- two-step (AB) thermal ALD of Ru on single-crystal Ru(0001), A = RuO$_{4}$, B = NH$_{3}$, doses: 10 Pa for 2 s then 100 Pa for 10 s, with 5 s purges: a mean-field microkinetic model on RPBE//rev-vdW-DF2 (worse than guessing on published processes) (remark: this model missed its lab check; no growth of Ru, with solid RuO2 favoured; that may be false, as this functional puts deposition too far uphill; not yet steady) net Ru deposition per ALD cycle at 300 °C -0.0069 atoms/nm²